The band of the bend of SiH bonded to Ge and two Si (2 modes per cell) at the reacting site after the step Si2H6(g) → Si2H5* + H* (at the two atoms of one dimer (bare Si and bare Ge)) on clean Si(001)-2×1 (2.4 nm² cell) was studied in r²SCAN+rVV10 (remark: the product may have lower forms), where its intensity-weighted mean harmonic frequency equals 619 cm-1 and its harmonic frequency of the deuterated isotopologue (D replacing H) equals 460 cm-1.